At the r²SCAN+rVV10 level, rhombohedral Sn$_{3}$Te$_{4}$ in R$\bar{3}$m (ε$_{biax}$ = +1.5% in the (0001) plane, all other strains zero) shows an average nearest-neighbour interatomic distance of 2.957 angstrom, a shortest center-to-vertex distance in the Te coordination polyhedron of 2.929 angstrom and a maximum distance from Te to its first-shell neighbors of 2.995 angstrom.
At the DFT-r2SCAN level, rhombohedral Ge$_{5}$Si$_{8}$C in R3m (-1% equibiaxial strain in (0001)) shows a relative change in the (0001) interplanar spacing of 0.377 %.
At the DFT-PBEsol level, rhombohedral Au$_{3}$Cu$_{2}$ in R$\bar{3}$m shows a N(E) within ~0.2 eV of E$_{F}$ of 0.303 states/eV per atom, a G$_{Hill}$ of 30.12 GPa, a VRH-averaged elastic modulus E of 85.27 GPa, a stiffness matrix element C11 of 226.1 GPa, a stiffness matrix element C12 of 156.5 GPa and a stiffness matrix element C13 of 133.9 GPa.
According to DFT-r2SCAN, tetragonal YFe$_{2}$CoC in P4/mmm has a ρ of 6.879 g/cm^3, an average nearest-neighbour interatomic distance of 2.177 angstrom, a lattice parameter a of 4.005 angstrom, a lattice constant c of 4.087 angstrom and a mean Y-site bond distance (CN = 12) of 2.851 angstrom.
According to DFT-PBEsol, orthorhombic Au$_{2}$CdGeSe$_{4}$ in Amm2 has a theoretical band-gap energy of 0.00 eV.
According to DFT-r2SCAN, CaSc2TiP4 in P2/m has a cell volume per atom of 19.1 Å3/atom.
According to rVV10, triclinic C$_{4}$H$_{5}$N$_{3}$O$_{5}$ in P$\bar{1}$ (at 2 GPa) (remark: doubtful) has a reciprocal of the direction-averaged inverse hole effective mass of 3.044 m0.
At the r²SCAN+SOC level, tetragonal YPd$_{5}$Al$_{4}$ in P4/mmm shows a cell volume per atom of 15.5 Å3/atom.